DFT results

crystal & symmetry & case & theory & remark & result \\
\hline
NiSi (nickel monosilicide) & Pnma & C trapped at a vacancy of Si, C coordinated by 5 Ni & r2SCAN & - & lowest of the three local vibrational mode energies of C (host atoms fixed) 28 meV; energy quantum of the second-highest of the three localised carbon vibrations with the host held fixed 51 meV; highest of the three localised-mode energies of carbon (frozen host) 66 meV \\
Pd$_{2}$Si (dipalladium silicide) & P$\bar{6}$2m & C trapped at a vacancy of Pd, most stable Pd vacancy site, C with 2 Si and 2 Pd neighbors & r2SCAN & - & lowest of the three local vibrational mode energies of C (host atoms fixed) 34 meV; energy quantum of the second-highest of the three localised carbon vibrations with the host held fixed 45 meV; highest of the three localised-mode energies of carbon (frozen host) 98 meV \\
TiSi$_{2}$ (titanium disilicide) & Cmcm & C interstitial migration, highest-energy TS for 3D migration, C coordination: 3 Si + 2 Ti & r2SCAN & - & lower vibrational energy ħω of C perpendicular to the migration path (host atoms fixed) 46 meV; vibrational quantum of C for the higher of two modes orthogonal to the reaction coordinate (rigid host) 98 meV \\
CoTi & Pm-3m & C migration by the interstitial mechanism, at the highest saddle for diffusion in three dimensions, C next to 3 Co and 4 Ti, host Co displaced off the lattice sites & r2SCAN & run without spin, though r2SCAN and PBEsol would make the crystal ferromagnetic & lower vibrational energy ħω of C perpendicular to the migration path (host atoms fixed) 62 meV; vibrational quantum of C for the higher of two modes orthogonal to the reaction coordinate (rigid host) 83 meV \\
RuTi & Pm$\bar{3}$m & C at an interstitial site (C$_{i}$), C at its preferred site, with 2 Ru and 4 Ti in its coordination shell & r2SCAN & - & lowest of the three local vibrational mode energies of C (host atoms fixed) 59 meV; energy quantum of the second-highest of the three localised carbon vibrations with the host held fixed 59 meV; highest of the three localised-mode energies of carbon (frozen host) 116 meV \\